First-principles data

r²SCAN+D3(BJ) run on In2Ga2TeSeS2 [No. 8] finished: formation energy = -0.64 eV per atom
rigid-ion Morse (force field) run on NiAs-type barium oxide [No. 194], -2% isotropic strain within the (10-10) plane finished: energy relative to the unstrained cell = 5.318 meV/atom, mean in-plane stress, positive in tension = -2.075 GPa
rigid-ion Morse (force field) run on MgSiO3 post-perovskite [Cmcm], -1% uniaxial strain along [010] finished: energy relative to the unstrained cell = 0.945 meV/atom, uniaxial stress, positive in tension = -3.527 GPa
SCAN+rVV10 run on Rb2BaSrSb2 [No. 115] finished: electron effective mass = 0.23 electron masses
r²SCAN+D3(BJ) run on PtSSe [No. 12] finished: computed band gap = 0.80 eV
HSE06 hybrid DFT run on ZnWO4 (zinc tungstate) [No. 88] finished: density = 7.416 g/cm³, mean distance to the nearest neighbour = 1.827 Å, lattice constant a = 4.787 Å, lattice constant c = 12.24 Å, mean distance from the Zn site to its 8 nearest neighbours = 2.371 Å; vs experiment: ZnWO4 (sanmartinite (wolframite type), P2/c): density = 7.872 g/cm³ (298 K, X-ray density, X-ray diffraction)
Stillinger-Weber (force field) run on Cd6HgSe3Te4 [R3m] finished: lowest optical phonon at the zone centre (negative if imaginary) = 22.58 cm⁻¹
r2SCAN meta-GGA run on SrCaIr4Ge4 [No. 65], under biaxial strain of +1.5% in the (001) plane, other dimensions fixed finished: lowest optical phonon at the zone centre (negative if imaginary) = 75.43 cm⁻¹
r2SCAN meta-GGA run on SnGe3 [R-3m], +3% uniaxial strain along [11-20], other dimensions held (remark: without LO-TO splitting) finished: highest zone-center phonon = 271 cm⁻¹
HSE06 hybrid DFT run on hcp Ru [P63/mmc], +3% uniaxial strain along [0001] finished: lowest optical phonon at the zone centre (negative if imaginary) = 191.5 cm⁻¹
r2SCAN meta-GGA run on BaZnIn3 [No. 119] finished: density of states within about 0.2 eV of the Fermi level = 0.338 states/eV per atom, Drude plasma energy (mean over directions) = 4.586 eV, Drude plasma energy (in the basal plane) = 4.958 eV, Drude plasma energy (along c) = 3.733 eV, resistivity times mean free path, ρλ (mean over directions) = 19.29 10⁻¹⁶ Ω m², resistivity times mean free path, ρλ (in the basal plane) = 17.18 10⁻¹⁶ Ω m²
r2SCAN meta-GGA run on LuMnNO [No. 123] (remark: not the ground state) finished: magnetic moment = 1.23 μB per atom